Calculated properties

Ra₂IBrF₂ (No. 99) by r2SCAN shifted to the HSE06 gap + spin-orbit coupling => photon energy hν at the 1 per micron onset of direct absorption 5.51 eV, calculated absorption edge offset above Eg 0.21 eV, photon energy hν at the 10 per micron onset of direct absorption 6.40 eV, direct absorption coefficient at 589 nm 0.00 per μm, ideal PCE at 0.5 μm absorber thickness (direct transitions only) 0.0 %